Ru5Pt7 (space group #8), Ni(Pt) (site 1 of 7), site fraction 1/21 by DFT-r2SCAN => D(E) averaged from about 0.4 eV below to about 0.4 eV above EF 1.014 states/eV per atom
Cu3Pd3Au6In4 (space group #69) by BLYP (remark: doubtful) => D(E) averaged from about 0.4 eV below to about 0.4 eV above EF 0.335 states/eV per atom
AgCu3Al6 (space group #156), Zn(Cu) (site 1 of 3), site fraction 1/12 by vdW-DF-C09 => D(E) averaged from about 0.4 eV below to about 0.4 eV above EF 0.296 states/eV per atom
Mg14SiSb (space group #187) by DFT-r2SCAN => D(E) averaged from about 0.4 eV below to about 0.4 eV above EF 0.340 states/eV per atom